The reaction HF(g) → HF(surface, split or whole) on restructured low-cristobalite SiO₂(101) carrying NH₂, after uptake of 3.7 HF nm⁻² (1.63 nm² supercell) was studied in rev-vdW-DF2//r2SCAN+rVV10 (remark: not checked against measurements; the surface is metastable, as it has a lower form), where its mean reaction energy between zero coverage and this coverage equals -1.12 eV and its coverage-averaged reaction energy, 2.5 nm⁻² → this coverage equals -1.02 eV.
the cleavage of the Ta–O bond by NH₃ in water for the TaO(OH)₂-OTaO(OH)₂ cluster model of Ta₂O₅ (plus 3 explicit H2O, etchant conc. 1 M, route beginning with attachment of the incoming group to the metal) was studied in r2SCAN-D4/SMD//B3LYP-D4 (remark: this method missed its lab check; the metal has fewer neighbors than in many solids, so may react far more easily than its film; the metal may hold too few waters; ωB97M-V's barriers on metals are below measured ones; forms with a further bridge, which can be much lower, were left out), where its Gibbs free energy of activation ΔG‡ at 25 °C for the greatest climb from the reactants or any previously reached minimum (whether or not on the path) equals 65.9 kJ mol⁻¹ and its log10 of the reaction rate per bond in 1/s from the Eyring equation at 25 °C with 1 M etchant equals 1.2.
the gas-phase dissociative ionization e⁻ + SiH(NMe2) → SiH + NMe2⁺ (rearranged) + 2 e⁻ was studied in ωB97M-V//ωB97X-D3(BJ) (remark: not checked against measurements), where its thermochemical threshold at 0 K equals 9.86 eV.
Within r²SCAN, an In atom (neighbours O at 2.14, 2.14, 2.17, 2.22, 2.24 and 2.32 Å; nearest metal Zn at 3.09 Å; 4.32 Å from the defect) at an O vacancy holding one H (charge 0; as H on metal; the missing O was bonded to 3 In; nearest metals In at 2.3 Å, In at 2.3 Å, In at 3.0 Å, Zn at 3.2 Å and Ga at 3.2 Å) in low-density amorphous InGaZnO₄ (4.75 g/cm³) (remark: not checked against measurements; a learned potential made the glass; this method's Ga and In couplings were 30 to 70% too small in two measured radicals; the isotropic part lacks core polarization; this form is never the stable one in HSE06) is found to have an isotropic hyperfine constant A_iso of ¹¹⁵In of 48.6 MHz, a weakest principal hyperfine coupling to the indium-115 nucleus of 47.6 MHz, a ¹¹⁵In hyperfine coupling tensor principal component (intermediate in magnitude) of 48.1 MHz and an A_max(¹¹⁵In) (hyperfine principal value of largest magnitude) of 50.3 MHz.
Within r2SCAN+rVV10, a bilayer of GaSe-type Ga2SSe (Se-Ga-Ga-S from the bottom) on HfS2 midway between AbC AccA and AbC BaaB stacking (stacking sequence read from the bottom up, capital letters denote anions, lattice-matched by strain) (remark: not checked against measurements) is found to have an energy relative to AbC AccA stacking of 18.14 meV per unit cell, a spacing of the atomic planes bounding the van der Waals gap of 3.299 Å and an electrostatic potential difference (vacuum above minus vacuum below) of -180.7 mV.
Within transition-state theory on PBEsol, an isolated W adatom on Cu(111) with 25% Co in the top layer (remark: not checked against measurements; the adatom is metastable, as it's lower once it enters or rearranges the surface; the added element's arrangement is assumed; the prefactor is assumed, and may be tenfold off) is found to have a site-to-site jump frequency per path along the easiest direction at 25 °C of 3.2e-08 s⁻¹, a site-to-site jump frequency per path along the easiest direction at 100 °C of 0.00048 s⁻¹, a site-to-site jump frequency per path along the easiest direction at 250 °C of 30 s⁻¹ and a site-to-site jump frequency per path along the easiest direction at 400 °C of 15000 s⁻¹.
Mg on Ga's site next to interstitial F in wurtzite GaN (P63mc) (charge -1, spin 1/2, about Cs symmetry, nucleus: Ga with 4 N at 1.94 to 1.95 Å, 4.15 Å from the atom with the most spin, mean of 2 alike) was studied in r2SCAN on HSE06 geometries (remark: the isotropic part lacks core polarization; in a test radical the isotropic part was over 25% off the all-electron value), where its isotropic hyperfine parameter a(⁶⁹Ga) equals -4.21 MHz and its ⁶⁹Ga anisotropic hyperfine parameter b (A∥ = a + 2b) equals 1.82 MHz.
Within r2SCAN molecular dynamics, the recoil ejection of HfCl from the surface of hydroxylated monoclinic HfO2(-111), with 2.3 terminal OH and 2.3 bridging OH per nm², then modified (added HCl: 0.8 per nm²) (kick along the outward normal to the group HfCl as a whole, which has 6 Hf-O bonds to the surface and whose Hf lies 2.41 Å below the highest atom, 1.31 nm² cell at 0 K, one trajectory after a recoil of 14.87 eV, the departing fragment being the kicked atoms with any ligands that hung on them, less any that have broken away) (remark: may be off, as the trajectory didn't conserve energy well) is found to have a surface-ward force on the departing fragment at 14.8 fs of 5.37 eV/Å, a surface-ward force on the departing fragment at 29.8 fs of 5.77 eV/Å, a surface-ward force on the departing fragment at 47.8 fs of 5.53 eV/Å, a surface-ward force on the departing fragment at 68.8 fs of 3.48 eV/Å, a surface-ward force on the departing fragment at 94.3 fs of 5.63 eV/Å and a surface-ward force on the departing fragment at 130.3 fs of 2.41 eV/Å.
Within r2SCAN+rVV10, a Ge dangling bond (backed by two Si and one Ge) near the interface of SiO2 on relaxed Si0.5Ge0.5(001) (0.9 Å into the Si0.5Ge0.5 from interface 1, total charge 0, reaction: Ge• + H2S → Ge-SH + H) (remark: one path at one site in one model; the released atom ends up bonded, not free; not checked against measurements) is found to have an energy of the initial state with respect to the neutral dangling bond plus free H₂S of -0.06 eV and a final-state energy, EFS, with the bare neutral dangling bond and H₂S in the gas phase as the energy zero of 0.24 eV.
solid Fe(C15H23Si2)2 (C15H23Si2 has SMILES C[Si](C)(C)c1cc([Si](C)(C)C)[c-]2ccccc12) (crystal of discrete molecules packed in P21/c, 4 f.u. in the primitive cell) was studied in r2SCAN-D4//rev-vdW-DF2 (remark: the same calculation in rev-vdW-DF2 missed its lab check on differences between like compounds), where its static energy of sublimation ΔE_sub, phonons and molecular vibrations excluded equals 133.5 kJ mol⁻¹, its sublimation enthalpy at 298 K from the static energy with a −2RT correction equals 128.6 kJ mol⁻¹ and its DFT-D4 dispersion term in the electronic sublimation energy equals 102.2 kJ mol⁻¹.
Within LAK on r2SCAN geometries, a Zn atom (bonded to 5 O at 1.88 to 2.36 Å) in a-GaZnO (Ga:Zn = 1:5) (melt-quench model no. 4, without defects) (remark: such values missed their lab check; a learned potential made the glass) is found to have a ⁶⁷Zn NMR quadrupolar coupling parameter C_Q of -39.3 MHz.
An ordered monolayer of the phosphonic acid C7H9O3P (R-PO(OH)2 → RPO3H* + ½ H2, R = benzyl) on bare Ta(110) (4.35 molecules per nm², 2 per cell) was studied in rev-vdW-DF2 (remark: this kind of calculation missed its lab check; such changes were mostly too negative), where its work function shift ΔΦ on coating equals -2.39 eV.
the reaction TiBr4* → TiBr3* + Br* on Al-terminated γ-TiAl(110) precovered with 8.8 CH3 per nm² (supercell area of 1.37 nm²) was studied in harmonic transition-state theory on optB88-vdW//rev-vdW-DF2 (remark: the same calculation in rev-vdW-DF2 missed its lab check on clean surfaces' barriers; the surface itself rearranges; counts from the reactant's rearranged layer; the top may be too high, as its layer is in a higher form than the reactant's; the search may have missed a lower arrangement of the layer; may include a further rebuilding of the surface; the layer is metastable; only an estimate, as no saddle converged; may be too fast, as any rise to the separated fragments isn't counted), where its decadic logarithm of the reactive sticking coefficient at 300 °C in the absence of blocking by the layer equals -6.5.
Within rev-vdW-DF2, N₂H₄ adsorbed on the Mo(321) surface with 2.4 preadsorbed Cp ligands per nm² (supercell area of 1.67 nm²) (remark: this method missed its lab check on clean surfaces; the layer has a lower arrangement that the search missed) is found to have a chemisorption or physisorption energy (negative if bound) of -1.49 eV.
Within transition-state theory on HSE06-D3(BJ)//r2SCAN+rVV10, the reaction (O)2AlEt* + H2O → (O)2Al(OH)* + C2H6 (co-reactant's ligand exchange; following O-H* + AlEt3 → O-AlEt2* + C2H6 and then O-H* + O-AlEt2* → (O)2AlEt* + C2H6; the grafted Al is bonded to two O and one OH of the surface) on hydroxylated α-Al2O3(0001), with 15.3 bridging OH per nm² (1.37 nm² cell) (remark: r2SCAN+rVV10 missed its lab check on barriers) is found to have a log10 of the surface reaction rate constant in s⁻¹, starting from the adsorbed state, at 300 °C of 4.3 and a log10 of the surface reaction rate constant in s⁻¹, starting from the adsorbed state, at 400 °C of 5.6.
Sr(SO₄)(OH)(H₂O)₅⁻ (aq) (capped trigonal prismatic, singlet, ligand bound by 1 sulfuryl O; ligand, in any protonation state: sulfate) was studied in ωB97M-V/SMD//B3LYP-D4 with no outer waters, where its E_HOMO equals -9.763 eV, its ε_LUMO (orbital may be diffuse) equals 0.469 eV, its ΔE_solv (continuum model) equals -421.1 kJ mol⁻¹ and its μ (center-of-mass origin) equals 20.97 D.
Within PBEsol, LiF (lithium fluoride) (#225) is found to have a cell parameter a of 4.008 Å. Experiment gives it a = 4.028 Å (NaCl type).
Within r2SCAN+rVV10//rev-vdW-DF2, the reaction H2* → 2 H* on Al-terminated RuAl(100) precovered with 22.3 O per nm² (1.07 nm² cell) (remark: not checked against measurements; the surface itself rearranges; may include a further rebuilding of the surface) is found to have a reaction energy for separately adsorbed reactants and products of -0.23 eV.
The reaction InCH3(g) → InCH3* (adsorption of a growth species) on clean InAs (111)B substrate with the (2×2) surface structure (1.92 nm² supercell) was studied in rev-vdW-DF2//r2SCAN+rVV10 (remark: not checked against measurements; includes a rearrangement of the surface), where its adsorption energy E(surface + adsorbate) − E(surface) − E(free adsorbate) equals -1.34 eV.
A Zn atom (bonded to 3 O; to 4 O without the defect; 1.63 Å from the defect) at an O vacancy with one H 2.4 Å away (charge -1; as H on metal; the missing O was bonded to 1 Ga and 3 Zn; the metals nearest to the vacant site are Zn at 1.6 Å, Ga at 1.8 Å, Zn at 2.0 Å, Zn at 2.5 Å and Zn at 3.5 Å) in a-GaZnO (Ga:Zn = 1:2) was studied in r²SCAN (remark: such values missed their lab check; a learned potential made the glass; metals trap two of the electrons, and in HSE06 such forms are almost never as stable as charge +1), where its ⁶⁷Zn NMR quadrupolar coupling parameter C_Q equals -16.2 MHz and its quadrupolar asymmetry equals 0.74.
Within RPBE on rescaled r2SCAN geometries, cleavage through a sheet of Pb on Rh sites in the (111) plane of Rh (Fm-3m) (4.0 Pb per nm² or 1 per 4 primitive cells of the plane, neutral cell, cut between atomic planes 2.19 Å apart) (remark: not checked against measurements; may be of another magnetic state) is found to have a relaxed work of separation W_sep (both surfaces combined) of 2.33 J m-2.
Within RPBE, an ordered alloy with Sc on 1 of 16 W sites in W (Im-3m) (neutral W15Sc cell of symmetry Pm-3m, in tension along [100], other stresses relaxed) (remark: not checked against measurements; earlier instabilities weren't tested) is found to have a theoretical tensile strength, taken at the first true-stress peak of 26.8 GPa, an ε_eng at peak tensile stress of 15 % and a relative change in ideal tensile strength (ITS) compared with the undoped material of -2.3 %.
A surface Si atom (bonded to 2 Si and 3 Ti, and to C of the adsorbate; 0.1 Å below the adsorbate-free surface's top heavy atom) beside intact adsorbed CH2 on clean C54-TiSi₂(001) (coverage 0.64 × 10¹⁴ cm⁻²) was studied in RPBE ΔSCF on r2SCAN+rVV10 geometries (remark: its lab check passed, but had no case like this; the thin slab distorts; the surface is metastable, as it has a lower form), where its EB(Si 2p3/2) (EF = 0, calibrated to one experimental line) equals 99.49 eV and its Si 2p3/2 chemical shift referenced to the substrate's own Si 2p3/2 line equals 0.41 eV.
Within r²SCAN, a Ga atom (with a share of the trapped electrons; neighbours O at 1.83, 1.85 and 1.94 Å; nearest metal In at 2.57 Å; 1.59 Å from the defect) at an O vacancy (charge 0; the missing O was bonded to 1 In and 2 Ga; nearest metals In at 1.3 Å, Ga at 1.6 Å, In at 3.5 Å, Ga at 3.5 Å and Ga at 3.5 Å) in amorphous In-Ga oxide (In:Ga = 1:1) (remark: a learned potential made the glass; includes a lasting rearrangement of the glass) is found to have a gain ΔNs in sphere-integrated s-state occupation, referenced to the same atom in the defect-free system of 0.07.